{"formula": "amorphous InGaZnO₄ generated with a cooling rate of 270 K/ps", "case": "O atom (bonded to 2 In, 1 Ga and 1 Zn; to 2 In and 1 Zn without the defect; 3.88 Å from the defect) at an O vacancy (charge 0; the missing O was bonded to 2 In and 1 Zn; nearest metals Zn at 1.7 Å, In at 1.9 Å, In at 2.4 Å, Zn at 2.9 Å and Zn at 3.1 Å)", "xc": "r2SCAN", "remark": "not checked against measurements; a learned potential made the glass; with the core hole its sign may differ", "initial-state O 1s binding energy relative to the average for oxygen in the defect-free film [eV]": 0.42, "initial-state chemical shift of the O 1s XPS binding energy from the same atom's defect-free value [eV]": 0.55}